Calculated properties

HSE06 ΔSCF on r²SCAN geometries gives an O atom (neighbours Ga at 1.82 Å (which has 4 O), In at 2.02 Å (4 O), Zn at 2.02 Å (5 O); 2.89 Å from the defect) at interstitial H (charge -1; as H on metal; nearest metals Zn at 1.6 Å, In at 1.8 Å, In at 3.4 Å, In at 3.4 Å and Zn at 3.4 Å) in a-InGaZnO4 cooled at a rate of 3 × 10¹² K/s (remark: not checked against measurements; a learned potential made the glass; usually not the lowest form at this charge; includes a lasting rearrangement of the glass; without the cell's charged background, about 0.2 eV higher per unit of positive charge) an O 1s binding energy relative to the average for oxygen in the defect-free film of -0.60 eV.